{"compound": "LiCaBi", "space_group": "F-43m", "method": "r2SCAN+rVV10", "net spin moment [μB/atom]": 0.0}
{"compound": "Cs3Zr2Br9", "space_group": "R3m", "method": "r2SCAN+rVV10", "net spin moment [μB/atom]": 0.0}
{"compound": "BaGaGe", "space_group": "No. 187", "method": "r2SCAN+rVV10", "net spin moment [μB/atom]": 0.0}
{"compound": "Li2NCl2", "space_group": "No. 139", "method": "r2SCAN meta-GGA", "net spin moment [μB/atom]": 0.0}
{"compound": "GdMnO3", "space_group": "Pnma", "method": "DFT (PBE)", "net spin moment [μB/atom]": 0.6}
{"compound": "NaBa3BiO6", "space_group": "No. 167", "method": "r2SCANh", "net spin moment [μB/atom]": 0.0}
{"compound": "Sc2Rh5PdB2", "space_group": "P4/mmm", "method": "r2SCAN meta-GGA", "net spin moment [μB/atom]": 0.1}
{"compound": "Zr5Pb3Sn", "space_group": "No. 193", "method": "r2SCAN meta-GGA", "net spin moment [μB/atom]": 0.0}
{"compound": "LaYPd6", "space_group": "No. 225", "method": "DFT (PBEsol)", "net spin moment [μB/atom]": 0.0}
{"compound": "Gd2MgZn", "space_group": "No. 225", "method": "r2SCAN meta-GGA", "net spin moment [μB/atom]": 3.9}
{"compound": "LaNi5As3", "space_group": "No. 63", "method": "r2SCAN meta-GGA", "net spin moment [μB/atom]": 0.0}
{"compound": "LiCaAg2P2", "space_group": "No. 164", "method": "r2SCAN meta-GGA", "net spin moment [μB/atom]": 0.0}
{"compound": "PdBrF", "space_group": "No. 4", "method": "r2SCAN+rVV10", "net spin moment [μB/atom]": 0.0}
{"compound": "PbPt3Se5", "space_group": "No. 157", "method": "r2SCAN meta-GGA", "net spin moment [μB/atom]": 0.0}
{"compound": "Cu2MoSe4", "space_group": "No. 121", "method": "DFT (PBE)", "net spin moment [μB/atom]": 0.0}
{"compound": "Tl2Cu2SiTe4", "space_group": "No. 72", "method": "r2SCAN+rVV10", "net spin moment [μB/atom]": 0.0}
{"compound": "RbSi2BO6", "space_group": "No. 9", "method": "DFT (PBE)", "net spin moment [μB/atom]": 0.0}
{"compound": "Li4Cu4O5", "space_group": "No. 107", "method": "r2SCAN meta-GGA", "remark": "the magnetic order is undecided", "net spin moment [μB/atom]": 0.2}
{"compound": "ScAlSe3", "space_group": "R3c", "method": "r2SCAN meta-GGA", "net spin moment [μB/atom]": 0.0}
{"compound": "Ti5Si3O", "space_group": "No. 193", "method": "r2SCAN meta-GGA", "net spin moment [μB/atom]": 0.0}
{"compound": "CaCdB2O5", "space_group": "No. 1", "method": "r2SCAN meta-GGA", "net spin moment [μB/atom]": 0.0}
{"compound": "HoAuCd", "space_group": "No. 189", "method": "r2SCAN meta-GGA", "remark": "4f moments left out", "net spin moment [μB/atom]": 0.0}
{"compound": "CsNi2AuSe4", "space_group": "No. 65", "method": "r2SCAN+rVV10", "net spin moment [μB/atom]": 0.0}
{"compound": "antiperovskite MgCo3C", "method": "r2SCAN meta-GGA", "net spin moment [μB/atom]": 0.0}